MoTe2, As substituting for Te in a sheet, 12.5% As | r2SCAN meta-GGA (remark: doubtful) | net spin moment of the cell 1 μB